Calculated properties

PBEsol predicts that CrFe4Al6 in Immm has a mean distance from Cr to its 8 nearest neighbours of 2.590 Å.